Calculated properties

| formula | space group | theory | remark | result |
|---|---|---|---|---|
| Mg₅PdZn₂ | I4/mcm, no. 140 | r²SCAN | - | average QTAIM atomic volume of Mg 7.6 Å^3; average QTAIM atomic volume of Pd 46.5 Å^3; average QTAIM atomic volume of Zn 32.1 Å^3 |
| C₄H₄Br₂N₂ | P1̄, no. 2 | r2SCAN+rVV10 | - | C 2p electron count per atom (filled states) 2.6; barycentre of the filled part of the C 2p band referenced to the valence band edge Ev -5.59 eV; H 1s electron count per atom (filled states) 0.6; barycentre of the filled part of the H 1s band referenced to the valence band edge Ev -6.02 eV; N 2p electron count per atom (filled states) 3.3; barycentre of the filled part of the N 2p band referenced to the valence band edge Ev -4.75 eV |
| CrGeOS | Amm2, no. 38 | r2SCAN+rVV10 | - | electric field gradient Vzz at Cr 2.45 ×10²¹ V/m²; electric field gradient asymmetry η at the chromium nucleus 0.75; abs(CQ) for Cr 8.87 MHz; max. NQR freq. (Cr) 4.83 MHz; electric field gradient Vzz at Ge 3.00 ×10²¹ V/m²; electric field gradient asymmetry η at the germanium nucleus 0.26 |
| KBBr3 | P21/c | r2SCAN+rVV10 | - | effective mass of holes in the b direction 2.0 m_e; hole effective mass at 4° from the normal to the bc plane 6.0 m_e; hole effective mass at 4 degrees from the crystallographic c direction 13 m_e |
| Sr₂Ca₂Mg | I4/mmm, no. 139 | r²SCAN | - | shear modulus μ 7.3 GPa; modulus of elasticity in tension 19.1 GPa; Poisson's ratio 0.31; crystal density 2.14 g/cm^3; hydrostatic bulk modulus 16.9 GPa; Ranganathan–Ostoja-Starzewski anisotropy index 9.9 |
| ScSe₂ | P1̄, no. 2 | r2SCAN+rVV10 | - | average QTAIM atomic volume of Sc 11.1 Å^3; average QTAIM atomic volume of Se 32.3 Å^3 |
| SrAg₆Sn₆ | Immm, no. 71 | r²SCAN | - | intraband plasma frequency 4.74 eV; rms electron group velocity at EF 7.70 ×10⁵ m/s; ρλ 18.0 ×10⁻¹⁶ Ω m²; smallest principal plasma frequency 4.20 eV; highest plasma frequency ωp in any direction 5.10 eV; figure of merit ρλ along the optimal transport axis 15.6 ×10⁻¹⁶ Ω m² |
| Tl₃HgCd₂F₉ | P3̄m1, no. 164 | r²SCAN | - | computed band gap 3.5 eV |
| Cr₄MnAl | P4/mmm, no. 123 | r²SCAN | - | bulk resistivity times mean free path along the axis where the product is largest 31.4 ×10⁻¹⁶ Ω m²; spin polarisation of the current 80 % |
| Cs₃Rb₃CaCl₈ | R3̄m, no. 166 | r2SCAN+rVV10 shifted to the HSE06 gap | - | refractive index in the long-wavelength limit 1.54; electronic contribution to the dielectric constant 2.37; refractive index at a wavelength of 589 nm 1.56; birefringence Δn at long wavelengths 0.005; optical birefringence at 589 nm 0.006; Vd 49 |
| Ba₂Ni₃O₈ | C2/m, no. 12 | r2SCAN+U | - | bandgap pressure coefficient αP 13.9 meV/GPa; computed hydrostatic deformation potential of the gap (dE_g/dlnV) -1.66 eV; computed volume deformation potential of the minimum direct band gap -2.05 eV; hydrostatic bulk modulus 120 GPa |
| ScMgCu2 | Fm-3m | r²SCAN | - | elastic constant C11 125 GPa; elastic constant C12 69.2 GPa; elastic constant C44 56.9 GPa |
| La₃ScMg | C2/m, no. 12 | r²SCAN | metallic, and in good metals electrons carry most of the heat | Pugh ratio (K/G) 1.62; longitudinal wave speed cL 2.99 km s⁻¹; transverse elastic wave velocity vt 1.74 km s⁻¹; average speed of sound 1.93 km s⁻¹; Debye characteristic temperature 182 K; glass limit of κ_lat 0.36 W/(m K) |
| C10H13N3O3 | P21 | r2SCAN+rVV10 | - | effective mass of holes at 24° to the a-axis 3.1 m_e; effective mass of holes in the [101] direction 11 m_e; effective mass of holes in the b direction 22 m_e |
| Rb₂Ni₃S₄ | P6₃/mmc, no. 194 | r²SCAN | - | volume per atom 23 Å³/atom |
| Cs₂CuAuH₆ | I4/mmm, no. 139 | r²SCAN | - | average QTAIM atomic volume of Cs 36.5 Å^3; average QTAIM atomic volume of Cu 22.0 Å^3; average QTAIM atomic volume of Au 26.7 Å^3; average QTAIM atomic volume of H 9.6 Å^3 |
| La₃Co₃Ag | P6₃/m, no. 176 | r²SCAN | - | electric field gradient Vzz at La 11.5 ×10²¹ V/m²; electric field gradient asymmetry η at the lanthanum nucleus 0.28; abs(CQ) for La 57.3 MHz; max. NQR freq. (La) 12.2 MHz; electric field gradient Vzz at Co 1.58 ×10²¹ V/m²; electric field gradient asymmetry η at the cobalt nucleus 0.87 |
| Ba₃Pb₂PaO₉ | P3̄m1, no. 164 | r²SCAN | - | Pa–O nearest-neighbor distance 2.15 angstrom; Pb–O nearest-neighbor distance 2.19 angstrom; Ba–O nearest-neighbor distance 2.97 angstrom |
| NbRuPtZn | I4̄m2, no. 119 | r²SCAN | - | elastic constant C11 284 GPa; elastic constant C12 201 GPa; elastic constant C13 205 GPa; elastic constant C33 318 GPa; elastic constant C44 105 GPa; elastic constant C66 157 GPa |
| RbCuCrF₆ | C2, no. 5 | r2SCAN+U | - | formation energy from the elements -2.7 eV/atom |
| Cs₃TiF₆ | Immm, no. 71 | HSE06 | - | computed band gap 3.2 eV |
| C18H16Cl2N4O2S2 | P-1 | r2SCAN+rVV10 | - | elastic constant C24 11.2 GPa; elastic constant C25 -1.1 GPa; elastic constant C26 3.9 GPa; elastic constant C34 6.4 GPa; elastic constant C35 -2.2 GPa; elastic constant C36 -1.5 GPa |
| HfCoRhIn | F4̄3m, no. 216 | r²SCAN | - | intraband plasma frequency 3.58 eV; rms electron group velocity at EF 5.20 ×10⁵ m/s; ρλ 20.3 ×10⁻¹⁶ Ω m² |
| NiAu₂Zn | Fm3̄m, no. 225 | r²SCAN | - | intraband plasma frequency 7.36 eV; rms electron group velocity at EF 8.37 ×10⁵ m/s; ρλ 7.68 ×10⁻¹⁶ Ω m² |